First-principles data

hcp Ru (P63/mmc) by r2SCAN + Boltzmann transport with electron-phonon scattering (remark: this method missed its lab check on Hall coefficients for a constant mean free path) => low-field ordinary Hall constant at 295 K for a field applied along the a direction (positive if hole-like) 1.86 ×10⁻¹⁰ m³/C, ordinary weak-field Hall coefficient at 295 K with the field along the c axis (negative for electron-like carriers) 1.93 ×10⁻¹⁰ m³/C, ordinary Hall effect (OHE) coefficient averaged over orientations at 295 K (weak field, negative for electrons) 1.88 ×10⁻¹⁰ m³/C, Hall mobility μH limited by electron-phonon scattering (T = 295 K, from orientationally averaged quantities) 30 cm2/V·s
Lu-Zn compound LuZn3 (Pnma), geometry optimized at the r²SCAN level, axis convention b < a < c by r2SCAN + Boltzmann transport with a constant mean free path (remark: this method missed its lab check; a component's sign depends on the scattering that is assumed) => low-field ordinary Hall constant at 295 K for a field applied along the a direction (positive if hole-like) 2.69 ×10⁻¹⁰ m³/C, ordinary RH at 295 K (H ∥ b, low-field limit, negative if electron-like) -0.072 ×10⁻¹⁰ m³/C, ordinary weak-field Hall coefficient at 295 K with the field along the c axis (negative for electron-like carriers) 6.15 ×10⁻¹⁰ m³/C, ordinary Hall effect (OHE) coefficient averaged over orientations at 295 K (weak field, negative for electrons) 2.92 ×10⁻¹⁰ m³/C
Os (P63/mmc), r2SCAN-optimized geometry by r2SCAN + Boltzmann transport with a constant mean free path (remark: this method missed its lab check; the mean Hall coefficient's sign depends on the scattering that is assumed; the bands' parts of the mean Hall coefficient nearly cancel, so unequal scattering could change even its sign) => low-field ordinary Hall constant at 295 K for a field applied along the a direction (positive if hole-like) 0.150 ×10⁻¹⁰ m³/C, ordinary weak-field Hall coefficient at 295 K with the field along the c axis (negative for electron-like carriers) -0.397 ×10⁻¹⁰ m³/C, ordinary Hall effect (OHE) coefficient averaged over orientations at 295 K (weak field, negative for electrons) -0.032 ×10⁻¹⁰ m³/C
zirconium oxide (Zr3O) (R32), r2SCAN-optimized geometry by HSE06 + Boltzmann transport with a constant relaxation time (remark: the same calculation in r2SCAN missed its lab check on Hall coefficients for a constant mean free path; so anisotropic that a polycrystal's value can lie far from the mean) => low-field ordinary Hall constant at 295 K for a field applied along the a direction (positive if hole-like) -12.1 ×10⁻¹⁰ m³/C, ordinary weak-field Hall coefficient at 295 K with the field along the c axis (negative for electron-like carriers) -2.02 ×10⁻¹⁰ m³/C, ordinary Hall effect (OHE) coefficient averaged over orientations at 295 K (weak field, negative for electrons) -8.72 ×10⁻¹⁰ m³/C
barium rhodium germanide (BaRh2Ge2) (I4/mmm), r2SCAN-optimized geometry by HSE06 + Boltzmann transport with a constant mean free path (remark: the same calculation in r2SCAN missed its lab check; the mean Hall coefficient's sign depends on the scattering that is assumed) => low-field ordinary Hall constant at 295 K for a field applied along the a direction (positive if hole-like) 8.79 ×10⁻¹⁰ m³/C, ordinary weak-field Hall coefficient at 295 K with the field along the c axis (negative for electron-like carriers) -11.0 ×10⁻¹⁰ m³/C, ordinary Hall effect (OHE) coefficient averaged over orientations at 295 K (weak field, negative for electrons) 2.21 ×10⁻¹⁰ m³/C
tantalum chromium boride (Ta2CrB2) (P4/mbm), r2SCAN-optimized geometry by HSE06 + Boltzmann transport with a constant relaxation time (remark: the same calculation in r2SCAN missed its lab check on Hall coefficients for a constant mean free path; a component's sign depends on the scattering that is assumed) => low-field ordinary Hall constant at 295 K for a field applied along the a direction (positive if hole-like) -21.8 ×10⁻¹⁰ m³/C, ordinary weak-field Hall coefficient at 295 K with the field along the c axis (negative for electron-like carriers) -23.6 ×10⁻¹⁰ m³/C, ordinary Hall effect (OHE) coefficient averaged over orientations at 295 K (weak field, negative for electrons) -22.4 ×10⁻¹⁰ m³/C
Fe2P-type Pd2Ge, r2SCAN-optimized geometry by PBEsol + Boltzmann transport with a constant relaxation time (remark: the same calculation in r2SCAN missed its lab check on Hall coefficients for a constant mean free path; the mean Hall coefficient's sign depends on the scattering that is assumed) => low-field ordinary Hall constant at 295 K for a field applied along the a direction (positive if hole-like) 1.96 ×10⁻¹⁰ m³/C, ordinary weak-field Hall coefficient at 295 K with the field along the c axis (negative for electron-like carriers) -5.39 ×10⁻¹⁰ m³/C, ordinary Hall effect (OHE) coefficient averaged over orientations at 295 K (weak field, negative for electrons) -0.493 ×10⁻¹⁰ m³/C
Sr-Au-Sn compound SrAu2Sn2 (P4/nmm), r2SCAN-optimized geometry by LAK + Boltzmann transport with a constant relaxation time (remark: the same calculation in r2SCAN missed its lab check on Hall coefficients for a constant mean free path) => low-field ordinary Hall constant at 295 K for a field applied along the a direction (positive if hole-like) 5.74 ×10⁻¹⁰ m³/C, ordinary weak-field Hall coefficient at 295 K with the field along the c axis (negative for electron-like carriers) -1.51 ×10⁻¹⁰ m³/C, ordinary Hall effect (OHE) coefficient averaged over orientations at 295 K (weak field, negative for electrons) 3.33 ×10⁻¹⁰ m³/C
rock-salt YSb, r2SCAN-optimized geometry by r2SCAN + SOC + Boltzmann transport with a constant mean free path (remark: the same calculation in r2SCAN missed its lab check; without dispersion, so weakly bound layers or chains may lie too far apart; the mean Hall coefficient's sign depends on the scattering that is assumed) => ordinary RH at 295 K (low-field limit, negative if electron-like) -18.9 ×10⁻¹⁰ m³/C
Ca-Au-Cd compound CaAuCd (Pnma), geometry optimized at the r²SCAN level, axis convention b < a < c by LAK + Boltzmann transport with a constant relaxation time (remark: the same calculation in r2SCAN missed its lab check on Hall coefficients for a constant mean free path; a component's sign depends on the scattering that is assumed) => low-field ordinary Hall constant at 295 K for a field applied along the a direction (positive if hole-like) 3.73 ×10⁻¹⁰ m³/C, ordinary RH at 295 K (H ∥ b, low-field limit, negative if electron-like) -2.33 ×10⁻¹⁰ m³/C, ordinary weak-field Hall coefficient at 295 K with the field along the c axis (negative for electron-like carriers) -0.046 ×10⁻¹⁰ m³/C, ordinary Hall effect (OHE) coefficient averaged over orientations at 295 K (weak field, negative for electrons) 0.450 ×10⁻¹⁰ m³/C
barium gallium germanide (BaGaGe) (P63/mmc), r2SCAN-optimized geometry by r2SCAN + Boltzmann transport with a constant relaxation time (remark: this method missed its lab check on Hall coefficients for a constant mean free path; a component's sign depends on the scattering that is assumed) => low-field ordinary Hall constant at 295 K for a field applied along the a direction (positive if hole-like) 1.06 ×10⁻¹⁰ m³/C, ordinary weak-field Hall coefficient at 295 K with the field along the c axis (negative for electron-like carriers) -14.4 ×10⁻¹⁰ m³/C, ordinary Hall effect (OHE) coefficient averaged over orientations at 295 K (weak field, negative for electrons) -4.09 ×10⁻¹⁰ m³/C
Mo by PBEsol + Boltzmann transport with electron-phonon scattering (remark: the same calculation in r2SCAN missed its lab check on Hall coefficients for a constant mean free path) => ordinary RH at 295 K (low-field limit, negative if electron-like) 1.68 ×10⁻¹⁰ m³/C, phonon-limited Hall mobility μH at 295 K 32 cm2/V·s
La4B2CI5 (C2/m), r2SCAN structure, axes b < c < a by LAK + Boltzmann transport with a constant relaxation time (remark: the same calculation in r2SCAN missed its lab check on Hall coefficients for a constant mean free path; without dispersion, so weakly bound layers or chains may lie too far apart; a component's sign depends on the scattering that is assumed; so anisotropic that a polycrystal's value can lie far from the mean; numerically unsure, as it hardly conducts in one direction) => ordinary Hall effect (OHE) coefficient averaged over orientations at 295 K (weak field, negative for electrons) -374 ×10⁻¹⁰ m³/C
Heusler YAu2In (Fm-3m), r2SCAN structure by PBEsol + Boltzmann transport with a constant relaxation time (remark: the same calculation in r2SCAN missed its lab check on Hall coefficients for a constant mean free path; the mean Hall coefficient's sign depends on the scattering that is assumed) => ordinary RH at 295 K (low-field limit, negative if electron-like) 0.020 ×10⁻¹⁰ m³/C
molybdenum carbide (Mo2C) (Pbcn), r²SCAN meta-GGA geometry, axes labelled b, c, a from longest to shortest by r2SCAN + SOC + Boltzmann transport with a constant mean free path (remark: the same calculation in r2SCAN missed its lab check) => low-field ordinary Hall constant at 295 K for a field applied along the a direction (positive if hole-like) -3.35 ×10⁻¹⁰ m³/C, ordinary RH at 295 K (H ∥ b, low-field limit, negative if electron-like) 1.10 ×10⁻¹⁰ m³/C, ordinary weak-field Hall coefficient at 295 K with the field along the c axis (negative for electron-like carriers) -1.76 ×10⁻¹⁰ m³/C, ordinary Hall effect (OHE) coefficient averaged over orientations at 295 K (weak field, negative for electrons) -1.33 ×10⁻¹⁰ m³/C
AlTa3C2 MAX phase, r2SCAN-optimized geometry by LAK + Boltzmann transport with a constant relaxation time (remark: the same calculation in r2SCAN missed its lab check on Hall coefficients for a constant mean free path) => low-field ordinary Hall constant at 295 K for a field applied along the a direction (positive if hole-like) 3.29 ×10⁻¹⁰ m³/C, ordinary weak-field Hall coefficient at 295 K with the field along the c axis (negative for electron-like carriers) -59.2 ×10⁻¹⁰ m³/C, ordinary Hall effect (OHE) coefficient averaged over orientations at 295 K (weak field, negative for electrons) -17.5 ×10⁻¹⁰ m³/C
yttrium sulfide (Y5S7) (C2/m), relaxed using the r2SCAN functional, b the shortest axis and a the longest by r2SCAN + SOC + Boltzmann transport with a constant relaxation time (remark: the same calculation in r2SCAN missed its lab check on Hall coefficients for a constant mean free path; a component's sign depends on the scattering that is assumed; so anisotropic that a polycrystal's value can lie far from the mean) => ordinary Hall effect (OHE) coefficient averaged over orientations at 295 K (weak field, negative for electrons) -11.5 ×10⁻¹⁰ m³/C
La6Pd13Zn4 (Im-3m), r2SCAN structure by PBEsol + Boltzmann transport with a constant relaxation time (remark: the same calculation in r2SCAN missed its lab check on Hall coefficients for a constant mean free path) => ordinary RH at 295 K (low-field limit, negative if electron-like) 7.26 ×10⁻¹⁰ m³/C
LiZnGe (P-6m2), r2SCAN structure by PBEsol + Boltzmann transport with a constant relaxation time (remark: the same calculation in r2SCAN missed its lab check on Hall coefficients for a constant mean free path; so anisotropic that a polycrystal's value can lie far from the mean) => low-field ordinary Hall constant at 295 K for a field applied along the a direction (positive if hole-like) 5.58 ×10⁻¹⁰ m³/C, ordinary weak-field Hall coefficient at 295 K with the field along the c axis (negative for electron-like carriers) 4.24 ×10⁻¹⁰ m³/C, ordinary Hall effect (OHE) coefficient averaged over orientations at 295 K (weak field, negative for electrons) 5.13 ×10⁻¹⁰ m³/C
Ca-Pd-Al compound CaPdAl (Pbcm), r²SCAN geometry, c < a < b setting by HSE06 + Boltzmann transport with a constant mean free path (remark: the same calculation in r2SCAN missed its lab check; so anisotropic that a polycrystal's value can lie far from the mean) => low-field ordinary Hall constant at 295 K for a field applied along the a direction (positive if hole-like) 0.359 ×10⁻¹⁰ m³/C, ordinary RH at 295 K (H ∥ b, low-field limit, negative if electron-like) -8.33 ×10⁻¹⁰ m³/C, ordinary weak-field Hall coefficient at 295 K with the field along the c axis (negative for electron-like carriers) -10.4 ×10⁻¹⁰ m³/C, ordinary Hall effect (OHE) coefficient averaged over orientations at 295 K (weak field, negative for electrons) -6.12 ×10⁻¹⁰ m³/C
pyrite-type Bi2Pt (Pa-3), r2SCAN-optimized geometry by PBEsol + Boltzmann transport with a constant mean free path (remark: the same calculation in r2SCAN missed its lab check; without dispersion, so weakly bound layers or chains may lie too far apart; the mean Hall coefficient's sign depends on the scattering that is assumed) => ordinary RH at 295 K (low-field limit, negative if electron-like) 4.37 ×10⁻¹⁰ m³/C
scandium copper silicide (ScCu2Si2) (I4/mmm), r2SCAN-optimized geometry by PBEsol + Boltzmann transport with a constant relaxation time (remark: the same calculation in r2SCAN missed its lab check on Hall coefficients for a constant mean free path) => low-field ordinary Hall constant at 295 K for a field applied along the a direction (positive if hole-like) 2.53 ×10⁻¹⁰ m³/C, ordinary weak-field Hall coefficient at 295 K with the field along the c axis (negative for electron-like carriers) 0.534 ×10⁻¹⁰ m³/C, ordinary Hall effect (OHE) coefficient averaged over orientations at 295 K (weak field, negative for electrons) 1.86 ×10⁻¹⁰ m³/C
ZrBr (R-3m), r2SCAN structure by PBEsol + Boltzmann transport with a constant mean free path (remark: the same calculation in r2SCAN missed its lab check; without dispersion, so weakly bound layers or chains may lie too far apart; its Fermi surface is small, so slight doping could change this greatly; it has a gap, or nearly one, in some functional, so may be no metal; the mean Hall coefficient's sign depends on the scattering that is assumed; so anisotropic that a polycrystal's value can lie far from the mean; numerically unsure, as it hardly conducts in one direction) => low-field ordinary Hall constant at 295 K for a field applied along the a direction (positive if hole-like) -194 ×10⁻¹⁰ m³/C, ordinary weak-field Hall coefficient at 295 K with the field along the c axis (negative for electron-like carriers) -0.642 ×10⁻¹⁰ m³/C, ordinary Hall effect (OHE) coefficient averaged over orientations at 295 K (weak field, negative for electrons) -129 ×10⁻¹⁰ m³/C
Ba3Sn5 (Cmcm), r2SCAN structure, axes b < a < c by r2SCAN + Boltzmann transport with a constant relaxation time (remark: this method missed its lab check on Hall coefficients for a constant mean free path) => low-field ordinary Hall constant at 295 K for a field applied along the a direction (positive if hole-like) 9.11 ×10⁻¹⁰ m³/C, ordinary RH at 295 K (H ∥ b, low-field limit, negative if electron-like) 11.9 ×10⁻¹⁰ m³/C, ordinary weak-field Hall coefficient at 295 K with the field along the c axis (negative for electron-like carriers) -4.58 ×10⁻¹⁰ m³/C, ordinary Hall effect (OHE) coefficient averaged over orientations at 295 K (weak field, negative for electrons) 5.47 ×10⁻¹⁰ m³/C
BaCu2As2 (I4/mmm), r2SCAN structure by LAK + Boltzmann transport with a constant relaxation time (remark: the same calculation in r2SCAN missed its lab check on Hall coefficients for a constant mean free path) => low-field ordinary Hall constant at 295 K for a field applied along the a direction (positive if hole-like) 2.94 ×10⁻¹⁰ m³/C, ordinary weak-field Hall coefficient at 295 K with the field along the c axis (negative for electron-like carriers) 1.00 ×10⁻¹⁰ m³/C, ordinary Hall effect (OHE) coefficient averaged over orientations at 295 K (weak field, negative for electrons) 2.30 ×10⁻¹⁰ m³/C
Sr-Hg compound SrHg3 (P63/mmc), r2SCAN-optimized geometry by PBEsol + Boltzmann transport with a constant mean free path (remark: the same calculation in r2SCAN missed its lab check; a component's sign depends on the scattering that is assumed) => low-field ordinary Hall constant at 295 K for a field applied along the a direction (positive if hole-like) -3.49 ×10⁻¹⁰ m³/C, ordinary weak-field Hall coefficient at 295 K with the field along the c axis (negative for electron-like carriers) 1.93 ×10⁻¹⁰ m³/C, ordinary Hall effect (OHE) coefficient averaged over orientations at 295 K (weak field, negative for electrons) -1.69 ×10⁻¹⁰ m³/C
ThCr2Si2-type Ir2YSi2, r2SCAN-optimized geometry by HSE06 + Boltzmann transport with a constant mean free path (remark: the same calculation in r2SCAN missed its lab check) => low-field ordinary Hall constant at 295 K for a field applied along the a direction (positive if hole-like) 4.26 ×10⁻¹⁰ m³/C, ordinary weak-field Hall coefficient at 295 K with the field along the c axis (negative for electron-like carriers) 0.280 ×10⁻¹⁰ m³/C, ordinary Hall effect (OHE) coefficient averaged over orientations at 295 K (weak field, negative for electrons) 2.93 ×10⁻¹⁰ m³/C
Al-Cu-Mg compound Al2CuMg (Cmcm), r²SCAN meta-GGA geometry, axes labelled b, c, a from longest to shortest by LAK + Boltzmann transport with a constant relaxation time (remark: the same calculation in r2SCAN missed its lab check on Hall coefficients for a constant mean free path) => low-field ordinary Hall constant at 295 K for a field applied along the a direction (positive if hole-like) 1.28 ×10⁻¹⁰ m³/C, ordinary RH at 295 K (H ∥ b, low-field limit, negative if electron-like) 1.95 ×10⁻¹⁰ m³/C, ordinary weak-field Hall coefficient at 295 K with the field along the c axis (negative for electron-like carriers) 2.38 ×10⁻¹⁰ m³/C, ordinary Hall effect (OHE) coefficient averaged over orientations at 295 K (weak field, negative for electrons) 1.87 ×10⁻¹⁰ m³/C
B2 MgTl (Pm-3m), r2SCAN structure by HSE06 + Boltzmann transport with a constant relaxation time (remark: the same calculation in r2SCAN missed its lab check on Hall coefficients for a constant mean free path) => ordinary RH at 295 K (low-field limit, negative if electron-like) -0.425 ×10⁻¹⁰ m³/C
Y2B3C2 (Cmmm), r²SCAN meta-GGA geometry, axes labelled b, c, a from longest to shortest by r2SCAN + SOC + Boltzmann transport with a constant relaxation time (remark: the same calculation in r2SCAN missed its lab check on Hall coefficients for a constant mean free path; a component's sign depends on the scattering that is assumed) => low-field ordinary Hall constant at 295 K for a field applied along the a direction (positive if hole-like) 0.617 ×10⁻¹⁰ m³/C, ordinary RH at 295 K (H ∥ b, low-field limit, negative if electron-like) -0.744 ×10⁻¹⁰ m³/C, ordinary weak-field Hall coefficient at 295 K with the field along the c axis (negative for electron-like carriers) 4.63 ×10⁻¹⁰ m³/C, ordinary Hall effect (OHE) coefficient averaged over orientations at 295 K (weak field, negative for electrons) 1.50 ×10⁻¹⁰ m³/C
Hg3Tl (Pm-3m), r2SCAN structure by r2SCAN + Boltzmann transport with a constant relaxation time (remark: this method missed its lab check on Hall coefficients for a constant mean free path) => ordinary RH at 295 K (low-field limit, negative if electron-like) -4.46 ×10⁻¹⁰ m³/C
Ni3Ti-type Pd3Hf, r2SCAN-optimized geometry by r2SCAN + SOC + Boltzmann transport with a constant mean free path (remark: the same calculation in r2SCAN missed its lab check; a component's sign depends on the scattering that is assumed) => low-field ordinary Hall constant at 295 K for a field applied along the a direction (positive if hole-like) -3.61 ×10⁻¹⁰ m³/C, ordinary weak-field Hall coefficient at 295 K with the field along the c axis (negative for electron-like carriers) 16.5 ×10⁻¹⁰ m³/C, ordinary Hall effect (OHE) coefficient averaged over orientations at 295 K (weak field, negative for electrons) 3.11 ×10⁻¹⁰ m³/C